Computed values

r2SCAN gives hexagonal MoSi [P-6m2, #187] a bulk elastic modulus of 209 GPa. r2SCAN+rVV10 gives monoclinic AlIn3Se10Ti2 [Cm, #8] a bulk elastic modulus of 44 GPa. r2SCAN+rVV10 gives trigonal O15Sr5Ta4 [P-3m1, #164] a bulk elastic modulus of 141 GPa. r2SCAN gives Co4Sn6Te3S3 [R3] a bulk elastic modulus of 87 GPa. r2SCAN gives monoclinic GePb3Tm5 [C2/m, #12] a bulk elastic modulus of 65 GPa. r2SCAN gives tetragonal Hf5N4O [I4/m, #87] a bulk elastic modulus of 266 GPa. r2SCAN predicts that monoclinic calcium dioxide [C2/c, #15] has a bulk elastic modulus of 99 GPa. r2SCAN+U predicts that rhombohedral Mn2NiO6Zn [R3, #146] has a bulk elastic modulus of 200 GPa. r2SCAN+rVV10 predicts that Zn7CoTe8 [P-4m2] has a bulk elastic modulus of 52 GPa. r2SCAN+rVV10 predicts that rhombohedral manganese bismuth telluride [R-3m, #166] has a bulk elastic modulus of 33 GPa. r2SCAN+rVV10 predicts that monoclinic PbSe2Sn [P21/c, #14] has a bulk elastic modulus of 33 GPa. r2SCAN predicts that hexagonal HfS2Sr [P63/mmc, #194] has a bulk elastic modulus of 93 GPa. PBEsol gives tetragonal Cd4O5Tl [I4/m, #87] a bulk elastic modulus of 136 GPa. r2SCAN gives rhombohedral CoRu3Sb9Te3 [R3, #146] a bulk elastic modulus of 95 GPa. r2SCAN predicts that orthorhombic Be2HfO4 [C222, #21] has a bulk elastic modulus of 225 GPa. r2SCAN gives cubic Mo2NO6Sc [Pa-3, #205] a bulk elastic modulus of 56 GPa.